First-principles data

Within HSE06, mercury strontium zinc oxide (Hg2SrZnO4) (P2/m, no. 10) is found to have an energy of mixing from HgZnO2 and HgSrO2 in the R-3m structure of 74.55 meV/atom.